Calculated properties

crystal; space group; case; method; remark; result
Ag2HgSnSTe3; #8; -0.8% biaxial strain in the (010) plane; PBEsol; -; "E_strain 0.801 meV/atom; ⟨σ∥⟩ (tension positive) -0.517 GPa"
RbLiH2Br2Cl2; #5; +2.4% uniaxial strain along [010], other dimensions held; WC; -; calculated direct gap Eg,dir 4.537 eV
Sr2AsI; #166; -; PBEsol; -; V/N 34.6 A^3/atom
BaCdSbF; #129; -; PBEsol; without LO-TO splitting; maximum zone-center phonon frequency (no LO-TO splitting) 224 cm^-1
Rb2GeSe2O8; #166; -; evGW0@r2SCAN; -; calculated E_gap 5.51 eV
Pb2HfO4; I4/mmm; -; HSE06; -; calculated E_gap 2.79 eV
V5CuOs4; #123; -; vdW-DF; -; D(E) averaged from about 0.2 eV below to about 0.2 eV above EF 1.286 states/eV per atom
Y2HfZrZn12; #187; -; rSCAN; doubtful: it includes the strain energy of another functional's geometry; enthalpy of formation -0.29 eV/atom
MgGaBSe2STe; #1; -; SG4; -; conduction-band effective mass 0.22 m_0
Mg4LaAl3; P4/mmm; -; HSE06; -; calculated E_gap 0.00 eV
In5BN5P; Cm; -; PET-MAD-S 1.6 (machine-learned potential); -; enthalpy of formation 0.05 eV/atom
GaH3; R-3c; at 10 GPa; PBEsol+D3(BJ); -; calculated E_gap 0.00 eV
Au4Zn; #139; -; WC; -; D(E) averaged from about 0.2 eV below to about 0.2 eV above EF 0.281 states/eV per atom
FrK2NbO4; #121; +4.5% shear strain between [110] and [001]; HSE06+BSE; -; "binding energy of the first direct exciton 0.818 eV; BSE refractive index at 589 nm 1.794"
PdTeO3; #11; +1% biaxial strain in the (001) plane; r2SCAN+rVV10; -; calculated E_gap 0.81 eV
C36H22Br3N10; #2; at 0.5 GPa; r2SCAN+D4; -; magnetic moment per atom 0.01 μ_B/atom